Computed values

According to r²SCAN+rVV10 with HSE06 band edges, the Pd (111)–single-layer ZrSe3 interface (remark: the sheet didn't stay whole; this method failed a lab check: a barrier's change between two contacts, against spectra) has an electron barrier of 0.373 eV and a hole barrier of 0.850 eV.